{"formula": "rhombohedral Mn2ZnC(11-20) surface", "sg": "No. 160", "case": "slab thickness = 7.0 Å", "xc": "r2SCAN", "average DOS within approximately ±0.2 eV of the Fermi level [states/eV per atom]": 0.441, "spin polarization near the Fermi level [%]": -3.13, "largest local spin magnetic moment μ_spin [Bohr magnetons]": 3.262}
{"formula": "cubic Ti3ZrO", "sg": "No. 221", "xc": "r2SCAN", "average DOS within approximately ±0.4 eV of the Fermi level [states/eV per atom]": 0.811}
{"formula": "orthorhombic ZrGeSiN4", "sg": "No. 24", "xc": "HSE06", "calculated largest energy gap near the Fermi level [eV]": 3.784, "calculated E_LUMO − E_HOMO [eV]": 3.784}
{"formula": "KHS", "sg": "R3m", "case": "(11-20) surface, 7.4 Å film", "xc": "r2SCAN+rVV10", "calculated minimum vertical band gap [eV]": 3.526}
{"formula": "monoclinic TiS3", "sg": "No. 11", "case": "Rh_S (site 2 of 3), sublattice concentration 1/24", "xc": "r2SCAN+D3(BJ)-ATM", "energy of substitution [eV]": 1.65}
{"formula": "orthorhombic MoRu6Al5(001) surface", "sg": "No. 71", "case": "slab thickness = 12.7 Å", "xc": "HSE06", "remark": "doubtful: it includes the strain energy of another functional's geometry", "specific surface energy [J m-2]": 2.50}
{"formula": "monoclinic NaLiH2S2", "sg": "No. 5", "case": "Li_Na[0], 24-atom cell, chemical potentials of the pure elements", "xc": "MACE-MPA-0 (machine-learned potential)", "defect formation energy [eV]": -0.02}
{"formula": "tetragonal Ti3MoRuCo", "sg": "No. 99", "case": "Mo-site vanadium, sublattice concentration 1/4", "xc": "r2SCAN", "energy of substitution [eV]": 0.17}
{"formula": "tetragonal ordered Cd0.2Zn0.8O", "sg": "No. 82", "xc": "PBEsol", "remark": "doubtful: two programs disagree under PBEsol", "median optical transition energy [eV]": 2.822}
{"formula": "trigonal WCr3Al2C2(11-20) surface", "sg": "No. 156", "case": "slab thickness = 4.3 Å", "xc": "PBEsol", "average DOS within approximately ±0.2 eV of the Fermi level [states/eV per atom]": 0.664, "spin polarization near the Fermi level [%]": 12.95, "largest local spin magnetic moment μ_spin [Bohr magnetons]": 1.310}
{"formula": "triclinic InAl5P2As4", "sg": "No. 1", "case": "V_As[0] (site 3 of 4), cell size N_atoms = 24", "xc": "LDA", "remark": "doubtful", "total spin moment ms of the cell [Bohr magnetons]": 0.001, "largest local spin magnetic moment μ_spin [Bohr magnetons]": 0.000}
{"formula": "tetragonal ZnAs2(001) surface", "sg": "No. 96", "case": "slab thickness = 4.8 Å", "xc": "PBEsol", "specific surface energy [J m-2]": 0.44}